{"formula": "LaRhF6", "sg": "R-3, no. 148", "xc": "PBEsol", "remark": "doubtful; without LO-TO splitting", "highest-frequency Γ mode without LO–TO splitting [cm-1]": 585}
{"formula": "LiSc2BiO6", "sg": "R3, no. 146", "xc": "PBEsol", "remark": "doubtful", "reciprocal of the direction-averaged inverse hole effective mass [m_e]": 2.792}
{"formula": "MgTaAu2", "sg": "I4/mmm, no. 139", "xc": "PBEsol", "E_form [eV atom⁻¹]": -0.16}
{"formula": "Ca3In3S3ICl2", "sg": "Cm, no. 8", "xc": "LAK", "remark": "doubtful: it includes the strain energy of another functional's geometry", "enthalpy of mixing ΔH_mix from the R3m end members CaInSCl and CaInSI [meV atom⁻¹]": 0.873}
{"formula": "Na4AuIBrCl", "sg": "P2/m, no. 10", "case": "uniaxial strain ∥ [001]: +1.6%", "xc": "PBEsol", "energy relative to the unstrained structure [meV atom⁻¹]": 0.529, "uniaxial stress (tension positive) [GPa]": 0.400}
{"formula": "CaIn2GaAl", "sg": "I-4m2, no. 119", "xc": "r2SCAN", "E_form [eV atom⁻¹]": -0.24}
{"formula": "ordered Mg0.5Zn0.5S0.25Se0.75", "sg": "P3m1, no. 156", "xc": "SCAN", "mean atomic volume [Å^3/atom]": 23.4}
{"formula": "AgNCO", "sg": "Cmcm, no. 63", "case": "biaxial ε_∥ = -2%, (100) plane", "xc": "rVV10", "energy relative to the unstrained structure [meV atom⁻¹]": 0.713, "direction-averaged in-plane stress σ_ip (positive for tension) [GPa]": -0.355}